Simulation summary

1T-PdSe2, -1% [1-100] uniaxial strain by DFT (r2SCAN) => average DOS within approximately ±0.2 eV of the Fermi level 0.370 states/eV per atom, mean carrier speed at the Fermi energy 4.940 10⁵ m/s, strain energy 0.633 meV per atom, σ (uniaxial, tension positive) -0.980 GPa
Y4AuZn (P4/mmm) by DFT (r2SCAN) => average DOS within approximately ±0.2 eV of the Fermi level 1.281 states/eV per atom
Mo3Co2NiSi3 (P3m1), -2% uniaxial strain along [1-100] by DFT-PBEsol => average DOS within approximately ±0.2 eV of the Fermi level 0.597 states/eV per atom, strain energy 1.693 meV per atom, σ (uniaxial, tension positive) -2.114 GPa
Pd6CoAl2 (Fmmm) by DFT-PBEsol => average DOS within approximately ±0.2 eV of the Fermi level 0.832 states/eV per atom, spin polarization around the Fermi energy -59.32 %, maximum spin magnetic moment on a single atom 1.736 μB